Calculated properties

DFT (r2SCAN) gives Cd3(BO3)2 (cadmium orthoborate) (space group #58) a volumetric mass density of 5.83 g/cm³, an energy relative to competing phases of -11 meV per atom and an atomization energy per atom of 4.89 eV per atom. hybrid DFT (HSE06) predicts that Lu3As5O12 (space group #1) has a total magnetic moment per atom of 0.00 μB per atom. r²SCAN+rVV10 gives Tl2Pt (space group #140) a total magnetic moment per atom of 0.00 μB per atom. DFT (r2SCAN) gives the (100) facet of AlMnFe2 (space group #139) a γ_surf of 1.94 J/m². DFT (r2SCAN) gives Zr8Si8Sb3AsTe4 (space group #35) a total magnetic moment per atom of 0.00 μB per atom. hybrid DFT (HSE06) gives HfScAgSe4 (space group #6) a calculated VBM–CBM gap of 1.29 eV. diffusion Monte Carlo on cohesion (with LDA's fixed nodes) predicts that antifluorite diberyllium carbide has a DMC cohesive energy of 5.06 eV per atom. Experiment gives it a cohesive energy of 5.12 eV per atom (cubic, atomization energy from thermochemical data at 298 K). r²SCAN+rVV10 gives a neutral Se-site vacancy in CdYAsSe (space group #156) a total magnetic moment change ΔM upon vacancy formation of 0.00 Bohr magnetons. DFT (r2SCAN) gives the (0001) surface of Ni6IrZn3Ga2 (space group P-3m1) a vacuum work function of 4.75 eV. DFT (r2SCAN) gives Al7Co17Ta2Ti6 (space group #225) a total magnetic moment per atom of 0.38 μB per atom. DFT (r2SCAN) gives Sn3TiGe4O12 (space group #2) a ΔEf of -1.84 eV per atom. HSE06+D3 predicts that Cd4TeSe3 (space group P-43m) has a total magnetic moment per atom of 0.00 μB per atom. DFT (r2SCAN) predicts that the (10-10) facet of Ba2Si (dibarium silicide) (space group #189) has a γ_surf of 0.45 J/m². GW (G0W0@r²SCAN) gives Zn2InAl3Se8 (space group C2) (start: r²SCAN) a calculated VBM–CBM gap of 3.20 eV. DFT (r2SCAN) predicts that ZrHf2InRb4SbO12 (space group #156) has a volumetric mass density of 6.74 g/cm³ and an energy relative to competing phases of 11 meV per atom. r²SCAN+rVV10 predicts that Y2Zr5O12S (space group P21/m) has a G of 73 GPa and an elastic modulus of 191 GPa.